DFT results

MoW₃Se₂Te₆ (space group P3m1, trigonal), ε_[11̄00] = +1.2%, uniaxial / r2SCAN+rVV10 / energy relative to the unstrained cell: 1.530 meV/atom / uniaxial stress, positive in tension: 1.667 GPa
GaInAsP (space group P4̄m2, tetragonal), ε_[001] = -1.5%, uniaxial / r2SCAN+D3(BJ)-ATM / energy relative to the unstrained cell: 1.230 meV/atom / uniaxial stress, positive in tension: -1.082 GPa